* monoclinic Au₂AgIn₃Sn₆ (space group Cm, monoclinic): PBEsol density 9.006 g cm⁻³, average distance from each atom to its closest neighbor 2.908 angstrom, length of lattice vector a 18.77 angstrom, cell length b 4.218 angstrom, unit-cell edge length c 7.475 angstrom, conventional-cell β 103.8 °